Calculated properties

According to HISS, interstitial Al in wurtzite AlN (P63mc) (net spin 1 μB at charge 0 and 0 μB at charge -1, in a metastable form at charge -1) (remark: this method missed its lab check) has a (0/1-) level relative to the valence band maximum of 5.90 eV and a (0/1-) level's depth below the conduction band minimum of 0.72 eV. According to ωB97M-V/SMD//B3LYP-D4, the aqueous cleavage of the Si-O bond of Si(OH)3-OAs(OH)2 (a cluster model of arsenic-doped oxide) by HF with HCl (3 more waters included explicitly, 1 mol dm⁻³ etchant with its components already associated, proceeds associatively) (remark: this method missed its lab check) has a ΔE‡_elec(gas) contribution to ΔG‡ (25 °C) of -73.3 kJ mol⁻¹, a continuum solvation component of the Gibbs free energy barrier at 25 °C of 51.6 kJ mol⁻¹, a ΔZPE term of the free-energy barrier ΔG‡ at 25 °C of 9.8 kJ mol⁻¹, a thermal enthalpy correction to ΔG‡ (excluding ZPE) at 25 °C of 0.3 kJ mol⁻¹ and an entropic contribution (−TΔS‡) to the Gibbs free energy of activation at 25 °C of 54.5 kJ mol⁻¹.